Ag in Fm-3m, H trapped at a vacancy, H next to 5 Ag by DFT-r2SCAN → d_min(H-Ag) 2.05 Å, off-centre distance of hydrogen from the closest ideal silver site (vacated) 2.02 Å